B2CN2 in R3m was studied in r2SCAN+rVV10, where its energy of formation equals -1.04 eV/atom.

Within r2SCAN+rVV10, AgPbF6 in P-1, No. 2 is found to have a net moment of 0.00 μB/atom.

Within PBE+U, FeSbOF6 in Cc, No. 9 is found to have a net moment of 0.00 μB/atom.

Within r2SCAN meta-GGA, Cr2NH in P63/mmc is found to have a density of 6.69 g/cm³, an energy above competing phases of 104 meV/atom, a cohesive energy of 3.85 eV/atom and a states at Fermi level of 0.25 per eV per atom.

ZrMo2Ni2B4 in Immm, No. 71 was studied in r2SCAN meta-GGA, where its shear modulus equals 159 GPa and its Young's modulus equals 397 GPa.

RbAg2As in I41/amd was studied in r2SCAN+rVV10, where its volume equals 32.2 Å³/atom.

Within r2SCAN+rVV10, IrSbTe in P2_13, No. 198 is found to have an energy given off on taking up O2 of 3.77 eV per molecule and a mass that the first step takes up as O2 of 7.2 %.

Within r2SCAN meta-GGA, GdMgTl2 in P4/mmm is found to have a net moment of 0.00 μB/atom.

LuY2O4Br in Cmcm, No. 63 was studied in PBEsol, quasi-harmonic to first order, where its mean linear thermal expansion at 300 K by PBEsol equals 7.4 10⁻⁶/K, its mean linear thermal expansion from 300 to 1000 K by PBEsol equals 8.5 10⁻⁶/K, its mean Grüneisen parameter at 300 K by PBEsol equals 1.23 and its thermal pressure coefficient at 300 K by PBEsol equals 2.54 MPa/K.

Within r2SCAN meta-GGA, BaCdSb in Cmc2_1, No. 36 is found to have a density of 5.99 g/cm³, an energy above competing phases of 23 meV/atom and a cohesive energy of 2.77 eV/atom.

EuPtIn in Pnma, No. 62 was studied in GGA-PBE, where its energy of formation equals -0.87 eV/atom.

As measured, InBr (orthorhombic, Cmcm) has a density of 4.96 g/cm³. Within r2SCAN+rVV10, InBr in Fm-3m, No. 225 is found to have a density of 4.60 g/cm³ and a cohesive energy of 2.73 eV/atom.

Within r2SCAN+rVV10, RbBiMgPdO6 in P6_322, No. 182 is found to have a net moment of 0.00 μB/atom.

BeMnAlO4 in P2_1, No. 4 was studied in r2SCAN+U, where its calculated least direct gap equals 1.16 eV.

Within optB86b-vdW, K2PtAs2 in Cmcm is found to have a calculated band gap of 0.09 eV.

Within r2SCAN+U, BaFeO3 in I4/mcm, No. 140 is found to have a calculated band gap of 0.00 eV.

Li4IrGa2 in R-3m, No. 166 was studied in r2SCAN meta-GGA, where its volume equals 14.6 Å³/atom.

VO2(R) was studied in r2SCAN meta-GGA, where its largest atomic moment equals 0.89 μB, its magnetisation equals 0.40 T, its size of the spin polarisation at Fermi level equals 100 % and its lead of parallel spins over the best other order equals 43 meV per magnetic atom.

TlAg(CN)2 in P4/mmm, No. 123 was studied in r2SCAN meta-GGA, where its density equals 4.82 g/cm³, its energy above competing phases equals 348 meV/atom and its cohesive energy equals 4.62 eV/atom.

KAu2P3 in C2/c, No. 15 was studied in HSE06 hybrid DFT, where its calculated band gap equals 1.28 eV.

TlCu2Se2 in I4/mmm, No. 139 was studied in HSEsol, where its net moment equals 0.00 μB/atom.

Within r2SCAN meta-GGA, UMn2P2 in Pnma is found to have a volume of 17.4 Å³/atom.

Within r2SCAN meta-GGA, Ti2MnFeCo4 in P4/mmm, No. 123 is found to have a density of 7.37 g/cm³, an energy above competing phases of 3 meV/atom, a cohesive energy of 4.87 eV/atom and a states at Fermi level of 0.36 per eV per atom.

Within r2SCAN+rVV10, Sr2Eu2Sb2O in I4/mmm, No. 139 is found to have a volume of 29.1 Å³/atom.

Within GGA-PBE, Cs3U3Se2S4 in C2/m, No. 12 is found to have a largest atomic moment of 2.39 μB, a magnetisation of 0.00 T, a size of the spin polarisation at Fermi level of 0.0 % and a lead of parallel spins over the best other order of -1 meV per magnetic atom.

BaCdAu2(CN)6 in P1, No. 1 (gap: HSE06, wavelength: 589, thickness: 500) was studied in r2SCAN with independent particles and HSE06's gap, at long wavelengths, where its long-wave refractive index by independent particles equals 1.82 and its long-wave birefringence by independent particles equals 0.258.

Within r2SCAN meta-GGA, Li2RhPd4Al3 in R-3m (no spin) is found to have a density of 7.76 g/cm³, a cohesive energy of 4.43 eV/atom and a states at Fermi level of 0.431 per eV per atom.

Fe2Co6H in I4/mmm, No. 139 (double counting: fixed, kelvin: 600) was studied in PBEsol+DMFT at 600 K with a fixed double counting, where its magnetic ions' share of the states at the poorer edge of the gap by DMFT, taken as 0 if there is no gap or a wide band sets it equals 0.0 %.

TiSnF8 in Cmmm, No. 65 was studied in r2SCAN+rVV10, where its volume equals 12.2 Å³/atom.

Within r2SCAN meta-GGA, PbBi2TiO6 in Cmc21 is found to have a net moment of 0.00 μB/atom.

Within PBEsol+DMFT at 600 K, Sr2FeWO6 in P2_1/c, No. 14 is found to have a magnetic ions' share of the states at the poorer edge of that gap of 6 %.

Within r2SCAN meta-GGA, RbMoF4 in Cmc2_1, No. 36 is found to have an energy of formation of -2.78 eV/atom.